Calculated properties

compound, system, functional, remark, result
dissociation of adsorbed Ni(CH2CHCH2)2 into adsorbed Ni(CH2CHCH2)(CH2CHCH) and H on CH2CHCH2-precovered Al/Ni-terminated NiAl(110) (2.1 CH2CHCH2/nm²), lateral cell area: 0.94 nm², RPBE//rev-vdW-DF2, "the reactant is unbound in this method, so this means little", activation barrier from the adsorbed reactant 0.41 eV
HCHO* dissociation to HCO* + H* on F/Rh(111) with 11.9 F atoms/nm², lateral cell area: 1.01 nm², optB88-vdW//rev-vdW-DF2, "the same calculation in rev-vdW-DF2 missed its lab check on clean surfaces' barriers; the barrier may be too high, as the path starts above the reactants' lowest state; only an estimate, as no saddle converged", "activation barrier from the adsorbed reactant 1.50 eV; energy of the transition state less that on the clean surface, both relative to the gas 1.12 eV"
the reaction COOH* → CO* + OH* on Al/Cu-terminated η2-CuAl(001) (axes b < c < a), -, r²SCAN+rVV10//rev-vdW-DF2, the same calculation in rev-vdW-DF2 missed its lab check, activation barrier from the adsorbed reactant 0.70 eV
dissociation of adsorbed H2O into OH* and H* on Ru(0001) carrying 0.6 p-cymene per nm², "1.59 nm² cell, cymene: p-cymene", r²SCAN+rVV10//rev-vdW-DF2, the same calculation in rev-vdW-DF2 missed its lab check on clean surfaces' barriers, activation barrier from the adsorbed reactant 0.66 eV; reverse activation barrier from the separately adsorbed products 1.20 eV
cleavage of SiH2Cl2* into SiHCl2* and H* on the (111) face of Ni/Si-terminated NiSi predosed with 0.6 iPr-dad per square nanometre, "1.54 nm² cell, iPr-dad: 1,4-diisopropyl-1,4-diazabutadiene", RPBE//rev-vdW-DF2, "the reactant is unbound in this method, so this means little", activation barrier from the adsorbed reactant 0.49 eV
reaction Co(iPr-dad)2* → Co(CH3CH(CH3)NCHCNCH(CH3)CH3)(iPr-dad)* + H* on Co/Si-terminated CoSi(100) precovered with 14.1 Si per nm², "1.56 nm² cell, iPr-dad: 1,4-diisopropyl-1,4-diazabutadiene", RPBE//rev-vdW-DF2, "the surface itself rearranges; the reactant is unbound in this method, so this means little", activation barrier from the adsorbed reactant 0.84 eV
decomposition of chemisorbed or physisorbed SiH2 to surface-bound SiH and H on Si/Ti-terminated Ti5Si3(0001), -, rev-vdW-DF2, "this method missed its lab check; the program warned about an electronic state; the barrier may be too low, as DFT didn't follow the whole path", activation barrier from the adsorbed reactant 0.38 eV
the reaction SiHCl3* → SiHCl2* + Cl* on Si-terminated Mo3Si(110) precovered with 7.4 Br per nm², 1.35 nm² cell, r²SCAN+rVV10//rev-vdW-DF2, "the same calculation in rev-vdW-DF2 missed its lab check on clean surfaces' barriers; the barrier may be too high, as the path starts above the reactants' lowest state; the layer rearranges into a higher form than its reference, and a lower one may exist; a lower path may have been missed", activation barrier from the adsorbed reactant 2.45 eV; energy of the transition state relative to the gas-phase reactant 2.10 eV